First-principles data

compound	symmetry	case	functional	result
Ru<sub>3</sub>Si<sub>2</sub>	No. 164	-	DFT-PBEsol	average volume per atom 14 A^3/atom
Hg4SSeTe2	P-42m	-	PBEsol+D3	computed band gap E<sub>g</sub> 0.0 eV
PdPt<sub>6</sub>Ti	No. 123	+1% (001) biaxial strain	EAM (force field)	total energy per atom referenced to zero strain 1.687 meV atom⁻¹; direction-averaged in-plane stress σ<sub>ip</sub> (positive for tension) 1.770 GPa
Mg6GaAl	P4/mmm	-	DFT-r2SCAN	computed band gap E<sub>g</sub> 0.0 eV